DFT results

RPBE on r2SCAN geometries gives vacancy-mediated migration of Cu in cubic TiN (Fm-3m) (on Ti's site, paired with a vacancy of Ti) (remark: not checked against measurements; activation energies built on it missed their lab check) a migration barrier in all three dimensions of 2.64 eV and a peak energy of the highest impurity–vacancy exchange step, measured from the most strongly bound impurity–vacancy pair of 0.17 eV.
r2SCAN meta-GGA gives diffusion of the Sn_Hf-V_Hf complex in monoclinic HfO2 (P2_1/c) (path: the lowest for long-range travel along one line, charge -4) (remark: not checked against measurements) a migration barrier E_m of 2.85 eV.
RPBE on r2SCAN geometries predicts that W migration by the vacancy mechanism in Ti3SiC2 (P63/mmc) (on Si's site, paired with a vacancy of Si) (remark: not checked against measurements; activation energies built on it missed their lab check) has a migration barrier within the (001) plane of 1.06 eV and a peak energy of the highest impurity–vacancy exchange step, measured from the most strongly bound impurity–vacancy pair of 1.06 eV.
optB86b-vdW on r2SCAN geometries gives vacancy-mediated migration of Cu in hexagonal TaN (P-6m2) (on Ta's site, paired with a vacancy of Ta) (remark: not checked against measurements; activation energies built on it missed their lab check) a migration barrier within the (001) plane of 3.05 eV, an upper bound on the migration barrier for three-dimensional diffusion of 4.34 eV and a peak energy of the highest impurity–vacancy exchange step, measured from the most strongly bound impurity–vacancy pair of 1.06 eV.
r2SCAN meta-GGA gives H hopping between interstitial positions in AlAs (path: the lowest for long-range travel, charge -1) (remark: not checked against measurements) a migration barrier E_m of 1.31 eV, a migration volume (positive if pressure raises the barrier) of 2.3 Å3, a strain derivative of the migration barrier for biaxial strain in the (001) plane (tensile positive), minimum over orientations of -117 meV/%, a dE_m/dε for in-plane biaxial strain, (001) plane (ε > 0 in tension, max. over orientations) of 41 meV/%, a min. dE_m/dε over orientations (uniaxial stress ∥ [110], tensile ε > 0) of -133 meV/% and an upper limit over orientations of the slope of hopping barrier versus tensile strain, uniaxial loading along [110] of 20 meV/%.
HSE06 hybrid DFT gives Cu hopping between interstitial positions in hafnon (HfSiO4) (path: the lowest for long-range travel along one line, charge +2) (remark: not checked against measurements) a migration barrier E_m of 0.32 eV and a migration volume (positive if pressure raises the barrier) of 0.9 Å3.
RPBE+D4 predicts that diffusion of the Si vacancy along the coincidence interface of Pnma NiSi(010) with two sheets of graphene (matched at 4:21 surface cells, rotated by 12.6°, graphene strained by 2.4% and 1%) (remark: the same calculation in r2SCAN missed its lab check; an idealized interface) has a migration barrier along [100] of 1.44 eV and a migration barrier along [00-1] of 1.44 eV.
RPBE on r2SCAN geometries gives vacancy-mediated migration of Mo in cubic Ta (Im-3m) (on Ta's site, paired with a vacancy of Ta) (remark: not checked against measurements) a migration barrier in all three dimensions of 1.21 eV, a peak energy of the highest impurity–vacancy exchange step, measured from the most strongly bound impurity–vacancy pair of 1.21 eV and an E_b(solute–vacancy), with E_b > 0 for attraction of 0.10 eV.
RPBE predicts that Ru_ad on hcp Ru(0001) (ideal cut) (remark: the same calculation in r2SCAN missed its lab check) has a diffusion barrier E_m of 0.59 eV and an activation energy of diffusion, formation plus migration of 1.78 eV.
RPBE gives the Si vacancy defect on the CuAl2-type Hf2Si(101) surface terminated by both Hf and Si atoms (ideal cut, lowest-energy termination) (remark: the same calculation in r2SCAN missed its lab check on pure metals' adatoms; this ideal face wouldn't be stable in equilibrium) a migration barrier along [-1-11] of 2.11 eV, an Arrhenius activation energy for diffusion (formation + migration) in direction [-1-11], stoichiometric material at 300 °C of 3.55 eV, a diffusion barrier E_m perpendicular to [-1-11] of 2.70 eV and an activation energy for diffusion perpendicular to [-1-11] (formation + migration), stoichiometric crystal at 300 °C of 4.14 eV.
r2SCAN meta-GGA gives the Si vacancy on Si/Zr-terminated C49 ZrSi2(001) (ideal cut) (remark: this method missed its lab check on pure metals' adatoms; a lower path may exist; this ideal face wouldn't be stable in equilibrium) a diffusion barrier E_m perpendicular to [100] of 2.52 eV and an activation energy for diffusion perpendicular to [100] (formation + migration), stoichiometric crystal at 300 °C of 3.41 eV.
RPBE gives Al-Sc divacancy in Al3Sc (Pm-3m) (remark: the same calculation in r2SCAN missed its lab check on diffusion in compounds; a lower path may exist) a migration barrier E_m of 1.67 eV and a sum of defect formation energy and migration barrier, stoichiometric crystal at 300 °C of 3.86 eV.
r2SCAN meta-GGA predicts that Ni migration by the vacancy mechanism in RuAl (Pm-3m) (on Ru's site, paired with a vacancy of Ru) (remark: not checked against measurements; activation energies built on it missed their lab check) has a migration barrier in all three dimensions of 2.28 eV and a peak energy of the highest impurity–vacancy exchange step, measured from the most strongly bound impurity–vacancy pair of 2.04 eV.
DFT (PBEsol) predicts that Ca hopping between interstitial positions in alpha-Al2O3 (path: the lowest for long-range travel, charge +2) (remark: not checked against measurements) has a migration barrier E_m of 3.23 eV, a migration volume (positive if pressure raises the barrier) of 7.0 Å3, a dE_m/dε for in-plane biaxial strain, (001) plane (ε > 0 in tension) of 268 meV/%, a min. dE_m/dε over orientations (uniaxial stress ∥ [100], tensile ε > 0) of 73 meV/% and an upper limit over orientations of the slope of hopping barrier versus tensile strain, uniaxial loading along [100] of 107 meV/%.
DFT (PBEsol) gives interstitial Pt in tetragonal Pt2Si (I4/mmm) (remark: the same calculation in r2SCAN missed its lab check on diffusion in compounds) a basal-plane migration energy of 1.05 eV, an E_a for diffusion in the a–b plane, formation energy included, stoichiometric material at 300 °C of 3.53 eV, a migration energy along the c axis of 1.05 eV and a c-axis diffusion activation energy Q, E_f + E_m, stoichiometric composition at 300 °C of 3.53 eV.
r2SCAN meta-GGA predicts that Ni migration by the vacancy mechanism in ZrN (Fm-3m) (on N's site, paired with a vacancy of N) (remark: not checked against measurements; activation energies built on it missed their lab check) has a migration barrier in all three dimensions of 3.09 eV and a peak energy of the highest impurity–vacancy exchange step, measured from the most strongly bound impurity–vacancy pair of 2.72 eV.